First-principles data

Formula, System, Method, Remark, Initial-state contribution to the O 1s binding energy shift from the average over O atoms in the defect-free film [eV], Initial-state O 1s core-level shift (CLS) from the same atom's binding energy in the pristine structure [eV]
amorphous InGaZnO4 generated with a cooling rate of 3 K/ps, "O atom (bonded to 1 In and 3 Zn; 3.86 Å from the defect) at interstitial H (charge -1; as H on metal; nearest metals In at 1.9 Å, Zn at 1.9 Å, Zn at 2.5 Å, In at 3.2 Å and In at 3.3 Å)", r²SCAN, "not checked against measurements; a learned potential made the glass; usually not the lowest form at this charge; includes a lasting rearrangement of the glass; without the cell's charged background, about 0.2 eV higher per unit of positive charge; with the core hole its sign may differ", -0.09, -0.04